DFT results

Within HSE, Si on Hf's site next to interstitial Li in monoclinic HfO2 in P21/c (charge 0, spin 1/2, about C1 symmetry, nucleus: O with 1 Li at 1.90 Å and 3 Hf at 2.12 to 2.21 Å, 2.73 Å from the atom with the most spin) (remark: this charge is never the stable one) is found to have a principal ¹⁷O hyperfine value (smallest in size) of -15.7 MHz, a principal ¹⁷O hyperfine value (middle in size) of -15.8 MHz, a principal ¹⁷O hyperfine value (largest in size) of -29.4 MHz and a core-polarization part of the isotropic ¹⁷O hyperfine coupling of 3.19 MHz.

Within HSE, the Ta–H complex (Ta_Zr–H_i) in baddeleyite (zirconia) (charge -1, spin 1/2, about C1 symmetry, nucleus: O with 3 Zr at 2.15 to 2.20 Å, 1 H at 2.25 Å and 1 Ta at 2.25 Å, 2.25 Å from the atom with the most spin) is found to have a principal ¹⁷O hyperfine value (smallest in size) of -2.38 MHz, a principal ¹⁷O hyperfine value (middle in size) of 3.36 MHz, a principal ¹⁷O hyperfine value (largest in size) of 5.63 MHz and a core-polarization part of the isotropic ¹⁷O hyperfine coupling of 0.19 MHz.

The Ge–O complex (Ge_Al–O_i) in alpha-alumina in R-3c (charge 0, spin 1/2, about C1 symmetry, nucleus: O with 4 Al at 1.82 to 1.99 Å, 2.16 Å from the atom with the most spin) was studied in HSE (remark: this charge is never the stable one), where its principal ¹⁷O hyperfine value (smallest in size) equals -22.0 MHz, its principal ¹⁷O hyperfine value (middle in size) equals -22.1 MHz, its principal ¹⁷O hyperfine value (largest in size) equals -45.8 MHz and its core-polarization part of the isotropic ¹⁷O hyperfine coupling equals 5.91 MHz.